{"formula": "a-MoO3 vs. a-SiO2 substrate pair (the former modeling Mo native oxide with 4.1 OH/nm², the latter with 4.1 OH/nm²)", "case": "initial uptake of HfCl4 after the inhibitor 3-hexyne (100 Pa; a layer with a one-molecule gap in each cell wherever it stays), precursor at 10 Pa", "xc": "transition-state theory on optB88-vdW//r2SCAN+rVV10 (no better than guessing on published processes)", "remark": "r2SCAN+rVV10 missed its lab check on sticking probabilities; first steps on ideal surfaces, not a film's selectivity; one patch of a glass that a learned potential made; the slab has a lower form; this approach missed its lab check on selectivity; uptake on oxidised Mo is rough", "log₁₀ of the uptake-rate ratio of oxidized Mo to SiO2 at 150 °C": 0.0, "log₁₀ of the uptake-rate ratio of oxidized Mo to SiO2 at 250 °C": -0.1, "log₁₀ of the uptake-rate ratio of oxidized Mo to SiO2 at 350 °C": -0.1}